DFT results

KTlBeF6 [P21/m] | r²SCAN | electrons per atom (filled shells, F 2p) 5.6 | band centre from the valence band top (filled shells, F 2p) -1.28 eV
C₁₅H₁₂Cl₂N₂O₃ [Cc, monoclinic] | r2SCAN+rVV10 | electrons per atom (filled shells, N 2p) 3.3 | band centre from the valence band top (filled shells, N 2p) -5.49 eV | electrons per atom (filled shells, Cl 3p) 5.1 | band centre from the valence band top (filled shells, Cl 3p) -3.36 eV
MgNi₇As₂ [I4/mmm, tetragonal] | r²SCAN | resistivity times mean free path along worst axis 17.1 ×10⁻¹⁶ Ω m²
IrBi₄ [I4₁/a, tetragonal] | r2SCAN+rVV10 | mean Bader charge (Ir) -0.98 e | mean Bader charge (Bi) 0.24 e